We ran Boltzmann equation in PBEsol on F₃Ir [R3̄c] and found that its directionally averaged lattice thermal conductivity κ_l at 300 K from the phonon BTE with PBEsol force constants is 25.89 W/m-K.
We ran Boltzmann equation in PBEsol on anatase-type O₂Zr [I4₁/amd] (temperature: 300) and found that its directionally averaged lattice thermal conductivity κ_l at 300 K from the phonon BTE with PBEsol force constants is 10.46 W/m-K. In experiments on O2Zr (phase not stated), the thermal conductivity is 2.1 W/(m K) (ceramic, 298 K).
We ran Boltzmann equation in PBEsol on La2O2Se [P-3m1] and found that its directionally averaged lattice thermal conductivity κ_l at 300 K from the phonon BTE with PBEsol force constants is 10.26 W/m-K.
When BaCuS₃Sc [Cmcm] is calculated with Boltzmann equation in PBEsol, the directionally averaged lattice thermal conductivity κ_l at 300 K from the phonon BTE with PBEsol force constants is 3.37 W/m-K.
We ran Boltzmann equation in PBEsol on HfO2 [P42/nmc] and found that its directionally averaged lattice thermal conductivity κ_l at 300 K from the phonon BTE with PBEsol force constants is 4.14 W/m-K. In the lab, HfO2 (phase not stated) shows a thermal conductivity of 1.1 W/(m K) (298 K).
When O3-NaO₂Rh (temperature: 300) is calculated with Boltzmann equation in PBEsol, the directionally averaged lattice thermal conductivity κ_l at 300 K from the phonon BTE with PBEsol force constants is 34.89 W/m-K.